Computed values

formula & space group & theory & ion-clamped dielectric constant (r²SCAN) \\
\hline
Ti4Sr3BaO12 & P4/mmm, #123 & r2SCAN meta-GGA & 5.73 \\
In2Ca3O6 & Pmc2_1, #26 & r2SCAN meta-GGA & 3.90 \\